crystal	case	functional	distance from the Re atom to its nearest neighbour, As (charge +1) [Å]	displacement of the Re atom from the lattice site (charge +1) [Å]	distance from the Re atom to its nearest neighbour, As (charge 0) [Å]	displacement of the Re atom from the lattice site (charge 0) [Å]	distance from the Re atom to its nearest neighbour, As (charge -1) [Å]	displacement of the Re atom from the lattice site (charge -1) [Å]
luzonite Ga0.75Al0.25As	Re at the Ga position, ordered phase of the alloy	HSE06	2.40	0.01	2.40	0.00	2.40	0.12